When a (110)-oriented surface of orthorhombic Ti2GeSi3 [#25] (6.7 Å thick film) is calculated with DFT-PBEsol, the density of states within about 0.2 eV of the Fermi level is 0.638 states/eV per atom. When the (100) surface of La3SnSb2 [Immm] (9.0 Å film) is calculated with DFT-r2SCAN (remark: doubtful), the work function is 3.65 eV. We ran DFT-r2SCAN on V2Fe3Al [P4/mmm] and found that its density of states within about 0.2 eV of the Fermi level is 0.584 states/eV per atom, its spin polarisation near the Fermi level is 66.27 %, its shear modulus (Hill average) is 121.2 GPa, its Young's modulus (Hill average) is 301.8 GPa, its elastic constant C11 is 383.5 GPa and its elastic constant C12 is 106.4 GPa. When a (11-20)-oriented surface of hexagonal IrV2C [#194] (7.1 Å thick film) is calculated with DFT-HSE06, the theoretical band gap is 0.00 eV. We ran DFT-r2SCAN on a (110)-oriented surface of tetragonal RuMo8 [#139] (6.6 Å thick film) and found that its work function is 4.78 eV. We ran DFT-r2SCAN on orthorhombic MoCuO4 [#63] (remark: doubtful) and found that its mean electron mass is 3.82 m_e. We ran DFT-HSE06 on Co_Cr (site 2 of 2) in trigonal CrTiN2 [#164] (1/12 substitution) (remark: not the ground state) and found that its net spin moment of the cell is 33.49 μB and its largest spin moment on one atom is 2.903 μB. We ran HSEsol on W_V in a sheet of PtVSe4 (1/6 substitution) and found that its net spin moment of the cell is 5 μB and its largest spin moment on one atom is 1.700 μB. We ran AM05+U on Re_V in B-V2O5 (1/8 substitution) and found that its net spin moment of the cell is 2 μB and its largest spin moment on one atom is 0.912 μB. We ran M05-2X on monoclinic Cd6Cs6SCl11Br6 [#12] and found that its theoretical widest gap near the Fermi level is 4.769 eV, its theoretical gap between filled and empty levels is 4.769 eV and its largest spin moment on one atom is 0.541 μB. When Ni6Ga8Al [R-3] is calculated with MACE-MPA-0 (machine-learned potential), the bulk modulus is 126 GPa. When a (100)-oriented surface of tetragonal In2CuPSe2 [#119] (8.2 Å thick film) is calculated with DFT-HSE06, the ionization energy is 5.20 eV. We ran r²SCAN+D3(BJ)-ATM on Mg_Ir (site 1 of 2) in orthorhombic IrTa [#51] (1/12 substitution) and found that its density of states within about 0.4 eV of the Fermi level is 0.739 states/eV per atom. When Va_Bi^0 in monoclinic Bi4Rh [#12] (30-atom simulation cell) is calculated with DFT-r2SCAN, the mean outward shift of the defect site's first shell of neighbours is 0.258 Å and the largest shift of a host atom is 0.406 Å. We ran DFT-HSE06 on a (0001)-oriented surface of hexagonal In2MgAs2 [#194] (8.6 Å thick film) and found that its density of states within about 0.2 eV of the Fermi level is 0.637 states/eV per atom. As measured, undoped CuLa3GeS7 (hexagonal, P63) has a band gap of 2.57 eV (approximate value). We ran DFT-r2SCAN on Zn_Cu in hexagonal CuLa3GeS7 [#173] (1/4 substitution) and found that its theoretical widest gap near the Fermi level is 2.111 eV and its theoretical gap between filled and empty levels is 0.000 eV. We ran DFT-HSE06 on Va_O^0 (site 6 of 8) in monoclinic ZnCdMg2O4 [#6] (64-atom simulation cell) and found that its mean outward shift of the defect site's first shell of neighbours is -0.026 Å and its largest shift of a host atom is 0.458 Å. We ran DFT-r2SCAN on triclinic Ir8Nb3Ta [#1] and found that its energy of formation is -0.61 eV/atom. We ran PET-OMAD-S (machine-learned potential) on In substituting for Sn (site 2 of 2) in Ag2Sn3Se8 [C2/m] (1 in 6) and found that its substitution energy is 0.09 eV. When Sn2Ge2SeTe3 [Cm] is calculated with PBE0 (remark: doubtful), the theoretical band gap is 1.10 eV. When Ti2GaN [P63/mmc] is calculated with HSE12s, the density of states within about 0.4 eV of the Fermi level is 0.320 states/eV per atom. We ran DFT-r2SCAN on a neutral Ag vacancy (4-fold site) in Sr2Ag3GaAl4 [P-4m2] (30-atom cell) and found that its mean outward shift of the defect site's first shell of neighbours is -0.035 Å and its largest shift of a host atom is 0.195 Å. We ran TASK on Bi_Mo (site 1 of 2) in β-MoMgO4 [#12] (1/4 substitution) and found that its net spin moment of the cell is 0.996 μB and its largest spin moment on one atom is 0.392 μB. When the (100) surface of CdZn4Se4Te [I-4m2] (8.2 Å film) is calculated with DFT-PBEsol, the theoretical smallest direct gap is 1.462 eV. We ran DFT-PBEsol on triclinic Al13Ge2P10Sb5 [#1] (short dopant–dopant distance) (remark: doubtful: the reference from which the result counts may be unsound) and found that its interaction energy of the pair (negative for attraction) is 0.195 eV. When cubic In4Ni4Co4ZrHf3 [#215] is calculated with DFT-r2SCAN, the density of states within about 0.4 eV of the Fermi level is 0.290 states/eV per atom, the spin polarisation near the Fermi level is 31.78 %, the largest spin moment on one atom is 1.575 μB and the energy of mixing from HfCoNiIn and ZrCoNiIn in the F-43m structure is 0.134 meV/atom. When Va_Zn^0 in orthorhombic ZnCuCsSe2 [#67] (30-atom cell, μ_i = μ_i(pure element)) is calculated with PET-OMat-S (machine-learned potential), the defect formation energy is 2.07 eV. We ran DFT-r2SCAN on Va_Al^0 in tetragonal Al2CoLaMg [#123] (30-atom cell, μ_i = μ_i(pure element)) and found that its defect formation energy is 2.84 eV. When triclinic Cu2Ni2Co3Ru [#2] is calculated with DFT-PBEsol, the net moment is 0.70 μB/atom. We ran DFT-r2SCAN on a (10-10)-oriented surface of trigonal Al2ZnY3 [#164] (4.4 Å thick film) and found that its mean distance to the nearest neighbour is 2.963 Å, its distance between the film's outermost nuclei is 3.011 Å and its shortest distance between two atoms is 2.888 Å. When a (110)-oriented surface of tetragonal PtRu2Ti3 [#123] (6.6 Å thick film) is calculated with vdW-DF2, the density of states within about 0.2 eV of the Fermi level is 0.707 states/eV per atom. When Mg4ZnSTe2Se2 [P1] is calculated with r²SCAN-L, the hole mass (harmonic mean over directions) is 0.655 m_e and the median energy of the optical transitions is 5.783 eV.